melt-quenched amorphous InGaZnO4 (quench rate 3 K/ps), O atom (bonded to 2 In and 2 Zn; 2.95 Å from the defect) at interstitial H (charge +1; as a hydroxyl; nearest metals Zn at 2.4 Å, Zn at 2.4 Å, In at 2.6 Å, Zn at 2.7 Å and In at 2.9 Å)
functional: r2SCAN
remark: such values missed their lab check; a learned potential made the glass
oxygen-17 quadrupolar coupling C_Q: 2.76 MHz
η (EFG): 0.48